According to PBEsol, α-zinc pyrovanadate (uniaxially strained by -1.5% along [001], zero transverse strain) has a min. optical phonon freq. at Γ (imag. as negative) of 68.08 1/cm, an average high-frequency dielectric constant of 4.520 and a polarization-averaged long-wavelength refractive index of 2.126.
At the PBEsol level, BiAlF6 (space group R-3) shows a bulk modulus of 14 GPa.
According to HSE06, HfTi2Pt9 (space group P-3m1) has an average volume per atom of 15.3 Å³ per atom.
According to PBEsol, SrSbH (space group #160) has an average volume per atom of 25.2 Å³ per atom.
At the r²SCAN level, Cs2Li3I5 (space group C2/m) shows an enthalpy of formation of -1.67 eV per atom.
According to r2SCAN0, ordered KBa$_{0.5}$Sr$_{0.5}$I$_{3}$ (space group #146) (under biaxial strain of -1.5% in the (0001) plane) has a calculated bandgap energy of 6.18 eV.
At the r2SCAN+SOC level, RhPd$_{2}$In$_{3}$ (space group #123) shows a density of states within about 0.2 eV of the Fermi energy of 0.431 states/eV per atom.
At the MACE-MPA-0 (machine-learned potential) level, VNi2 (space group Cmcm) shows a Voigt–Reuss–Hill shear modulus of 74.94 GPa, a VRH Young's modulus of 199.3 GPa, a maximum zone-centre vibrational frequency of the computational cell of 234.0 1/cm, a polycrystalline Poisson's ratio ν (Hill average) of 0.330, a polycrystalline longitudinal sound velocity of 6.063 km s⁻¹ and a polycrystalline transverse sound velocity of 3.054 km s⁻¹.
At the SevenNet-l3i5 (machine-learned potential) level, Cd8S2Te5Se (space group P1) shows an average volume per atom of 32.8 Å³ per atom.
At the LDA level, ordered Cs$_{1.5}$Rb$_{1.5}$Au$_{2}$I (space group #12) shows a calculated bandgap energy of 2.50 eV.
At the HSE06 level, GeS (space group P21/m) shows a calculated bandgap energy of 1.08 eV. As measured, GeS (phase not stated) has a band gap of 1.65 eV (indirect, bulk).
At the AM05 level, Al$_{4}$Se$_{3}$O$_{2}$ (space group #12) shows a density of states within about 0.2 eV of the Fermi energy of 0.206 states/eV per atom.
At the r²SCAN level, CuAuZnGeS4 (space group I-4) shows a hole effective mass (harmonic mean over directions) of 0.348 m0 and a maximum zone-centre vibrational frequency of the computational cell of 350.5 1/cm.
According to r²SCAN, MgCuSe2 (space group Cm) has an avg. NN distance at the Cu site (4 neighbors) of 2.387 Å.
According to HSE06, Ga$_{3}$NO$_{3}$ (space group #166) has a calculated lowest direct bandgap of 3.449 eV.
According to PBEsol, Be$_{3}$ZnS$_{2}$Se$_{2}$ (space group #160) has a bulk modulus of 81 GPa.
At the r²SCAN level, Mg2CdZnSe4 (space group P-4m2) (+1% biaxial strain in the (110) plane) shows a calculated lowest direct bandgap of 2.131 eV.
According to rev-vdW-DF2, ordered Sn$_{0.5}$Ge$_{0.5}$S$_{0.25}$Se$_{0.75}$ (space group #6) has a calculated lowest direct bandgap of 1.022 eV.
At the vdW-DF3-opt1 level, Ti$_{2}$Ru$_{3}$IrAl$_{2}$ (space group #119) shows a density of states within about 0.2 eV of the Fermi energy of 0.503 states/eV per atom.
At the r²SCAN level, γ-molybdenum monocarbide shows an elastic tensor component C$_{33}$ of 895.7 GPa, an elastic tensor component C$_{44}$ of 261.2 GPa, a maximum zone-centre vibrational frequency of the computational cell of 634.9 1/cm, a polycrystalline Poisson's ratio ν (Hill average) of 0.217, a polycrystalline longitudinal sound velocity of 8.997 km s⁻¹ and a polycrystalline transverse sound velocity of 5.407 km s⁻¹. Experimentally, MoC (phase not stated) has a Poisson's ratio of 0.2038 (298 K, sample density 7.60 g/cm3, not fully dense).
According to optB88-vdW, rock-salt hafnium(III) nitride (+3.6% [110]/[001] shear strain) has a min. optical phonon freq. at Γ (imag. as negative) of 482.4 1/cm.
According to PBEsol, ordered Ba$_{2}$Zn$_{0.5}$Cd$_{0.5}$ (space group #65) has an enthalpy of formation of -0.17 eV per atom.
At the r²SCAN level, hexagonal zinc monosulfide (under biaxial strain of +1% in the (10$\bar{1}$0) plane) shows a c lattice constant of 6.307 Å, a density ρ of 4.086 g cm⁻³, a mean nearest-neighbour (NN) spacing of 2.339 Å, a smallest first-neighbour distance of zinc of 2.339 Å, a longest Zn bond length in the first coordination shell of 2.350 Å and an ε$_{⊥}$ (normal to the (10$\bar{1}$0) plane) of -0.821 %. Experiment gives unstrained ZnS (wurtzite 2H, P63mc) a = 3.81, c = 6.24 Å and a density of 4.09 g/cm³ (X-ray density).
According to AM05, LiLaPtSn (space group F-43m) has an average volume per atom of 20.3 Å³ per atom.
According to PET-OMat-S (machine-learned potential), PdAuZn$_{10}$ (space group #12) has an enthalpy of formation of -0.15 eV per atom.
According to PET-OMat-S (machine-learned potential), CuInZrSe$_{3}$ (space group #11) has a min. optical phonon freq. at Γ (imag. as negative) of 31.79 1/cm.
According to HISS, Zr$_{2}$AlC (space group #194) (at the lattice parameters of Ti$_{2}$AlC) has a density of states within about 0.2 eV of the Fermi energy of 0.285 states/eV per atom.
At the PET-MAD-S 1.6 (machine-learned potential) level, Pb$_{3}$Sn$_{2}$Se$_{5}$ (space group #71) shows an enthalpy of formation of -0.58 eV per atom.
At the PBEsol0 level, HfSn$_{2}$S$_{4}$Se$_{2}$ (space group #8) shows a calculated bandgap energy of 1.74 eV.
At the PBEsol level, TiMnGa (space group #107) (at the lattice parameters of VMnGa) (remark: without LO-TO splitting) shows a highest optical phonon frequency at Γ of 353 1/cm.
According to PET-OMAD-S (machine-learned potential), ordered Mg$_{1.5}$Cd$_{0.5}$Cu (space group #123) has a Voigt–Reuss–Hill shear modulus of 29.33 GPa, a VRH Young's modulus of 75.80 GPa, an elastic tensor component C$_{11}$ of 84.31 GPa, an elastic tensor component C$_{12}$ of 48.88 GPa, an elastic tensor component C$_{13}$ of 53.58 GPa and an elastic tensor component C$_{33}$ of 68.52 GPa.
According to HSE06, Y$_{3}$GaSe$_{2}$ (space group #71) has a density of states within about 0.2 eV of the Fermi energy of 0.162 states/eV per atom, a Voigt–Reuss–Hill shear modulus of 46.78 GPa, a VRH Young's modulus of 115.4 GPa, a polycrystalline Poisson's ratio ν (Hill average) of 0.233, a polycrystalline longitudinal sound velocity of 4.909 km s⁻¹ and a polycrystalline transverse sound velocity of 2.896 km s⁻¹.